DFT results

| crystal | system | theory | remark | result |
|---|---|---|---|---|
| a-InGaZnO4 at a low density of 4.75 g/cm³ | Ga atom (bonded to 4 O; 3.37 Å from the defect) at interstitial H (charge -1; as H on metal; nearest metals In at 1.9 Å, Zn at 1.9 Å, In at 2.3 Å, Ga at 3.1 Å and In at 3.3 Å) | r²SCAN | not checked against measurements; a learned potential made the glass; usually not the lowest form at this charge; includes a lasting rearrangement of the glass; without the cell's charged background, about 0.2 eV higher per unit of positive charge; with the core hole its sign may differ | Ga 1s binding energy shift without final-state effects, relative to the Ga average in the defect-free film 0.17 eV; initial-state Ga 1s core-level shift (CLS) from the same atom's binding energy in the pristine structure 0.04 eV |
| amorphous Ga2O3 | Ga atom (bonded to 5 O; 2.68 Å from the defect) at an O vacancy holding two H (charge 0; as two H on metals; the missing O was bonded to 3 Ga; nearest metals Ga at 1.6 Å, Ga at 1.8 Å, Ga at 2.7 Å, Ga at 2.8 Å and Ga at 3.4 Å) | r²SCAN | not checked against measurements; a learned potential made the glass; with the core hole its sign may differ | Ga 1s binding energy shift without final-state effects, relative to the Ga average in the defect-free film 0.83 eV; initial-state Ga 1s core-level shift (CLS) from the same atom's binding energy in the pristine structure 0.64 eV |
| amorphous phase of In-Ga-Zn-O with 1:3:2 cation stoichiometry | Ga atom (bonded to 4 O; 2.47 Å from the defect) at an O vacancy holding one H (charge -1; as H on metal; the missing O was bonded to 1 In, 1 Ga and 1 Zn; nearest metals Zn at 1.8 Å, In at 2.3 Å, Ga at 2.8 Å, Zn at 3.2 Å and Ga at 3.5 Å) | r²SCAN | not checked against measurements; a learned potential made the glass; metals trap two of the electrons, and in HSE06 such forms are almost never as stable as charge +1; includes a lasting rearrangement of the glass; without the cell's charged background, about 0.2 eV higher per unit of positive charge; with the core hole its sign may differ | Ga 1s binding energy shift without final-state effects, relative to the Ga average in the defect-free film 0.69 eV; initial-state Ga 1s core-level shift (CLS) from the same atom's binding energy in the pristine structure 0.29 eV |
| amorphous phase of In-Ga-Zn-O with 3:1:2 cation stoichiometry | Ga atom (neighbours O at 1.83, 1.86, 1.90 and 1.91 Å; nearest metal In at 3.23 Å), quenched, defect-free, sample ID 5 | r²SCAN | not checked against measurements; a learned potential made the glass | Ga 1s binding energy shift without final-state effects, relative to the Ga average in the defect-free film -0.07 eV |
| amorphous phase of In-Ga-Zn-O with 3:2:1 cation stoichiometry | Ga atom (bonded to 5 O; 3.25 Å from the defect) at an O vacancy holding two H (charge +2; as one H on metal and a hydroxyl; the missing O was bonded to 2 In, 1 Ga and 1 Zn; nearest metals Ga at 1.9 Å, Zn at 2.4 Å, In at 2.7 Å, In at 3.0 Å and In at 3.7 Å) | r²SCAN | not checked against measurements; a learned potential made the glass; without the cell's charged background, about 0.2 eV higher per unit of positive charge; with the core hole its sign may differ | Ga 1s binding energy shift without final-state effects, relative to the Ga average in the defect-free film -0.12 eV; initial-state Ga 1s core-level shift (CLS) from the same atom's binding energy in the pristine structure 0.09 eV |
| amorphous gallium-zinc oxide (5:1 Ga:Zn) | Ga atom (bonded to 4 O; 3.27 Å from the defect) at an O vacancy (charge +2; the missing O was bonded to 2 Ga and 1 Zn; nearest metals Ga at 2.0 Å, Zn at 2.4 Å, Ga at 2.9 Å, Ga at 3.0 Å and Ga at 3.1 Å) | r²SCAN | not checked against measurements; a learned potential made the glass; includes a lasting rearrangement of the glass; without the cell's charged background, about 0.2 eV higher per unit of positive charge; with the core hole its sign may differ | Ga 1s binding energy shift without final-state effects, relative to the Ga average in the defect-free film 0.33 eV; initial-state Ga 1s core-level shift (CLS) from the same atom's binding energy in the pristine structure 0.17 eV |
| amorphous indium-gallium oxide (1:5 In:Ga) | Ga atom (bonded to 5 O; 3.46 Å from the defect) at interstitial H (charge +1; as a hydroxyl; nearest metals Ga at 2.3 Å, Ga at 2.6 Å, Ga at 2.6 Å, Ga at 2.7 Å and Ga at 2.9 Å) | r²SCAN | not checked against measurements; a learned potential made the glass; without the cell's charged background, about 0.2 eV higher per unit of positive charge; with the core hole its sign may differ | Ga 1s binding energy shift without final-state effects, relative to the Ga average in the defect-free film 0.04 eV; initial-state Ga 1s core-level shift (CLS) from the same atom's binding energy in the pristine structure -0.01 eV |
| amorphous phase of In-Ga-Zn-O with 1:2:1 cation stoichiometry | Ga atom (bonded to 4 O; 2.55 Å from the defect) at an O vacancy holding two H (charge +2; as one H on metal and a hydroxyl; the missing O was bonded to 1 In, 2 Ga and 1 Zn; nearest metals Ga at 1.7 Å, Ga at 2.2 Å, In at 2.4 Å, Zn at 2.5 Å and Zn at 3.6 Å) | r²SCAN | not checked against measurements; a learned potential made the glass; without the cell's charged background, about 0.2 eV higher per unit of positive charge; with the core hole its sign may differ | Ga 1s binding energy shift without final-state effects, relative to the Ga average in the defect-free film -0.10 eV; initial-state Ga 1s core-level shift (CLS) from the same atom's binding energy in the pristine structure 0.01 eV |
| amorphous indium-gallium oxide (3:1 In:Ga) | Ga atom (bonded to 5 O; to 4 O without the defect; 3.01 Å from the defect) at interstitial H (charge -1; as a hydroxyl; nearest metals Ga at 2.5 Å, In at 2.6 Å, In at 2.9 Å, Ga at 3.0 Å and In at 3.1 Å) | r²SCAN | not checked against measurements; a learned potential made the glass; metals trap two of the electrons, and in HSE06 such forms are almost never as stable as charge +1; without the cell's charged background, about 0.2 eV higher per unit of positive charge; with the core hole its sign may differ | Ga 1s binding energy shift without final-state effects, relative to the Ga average in the defect-free film -0.12 eV; initial-state Ga 1s core-level shift (CLS) from the same atom's binding energy in the pristine structure -0.06 eV |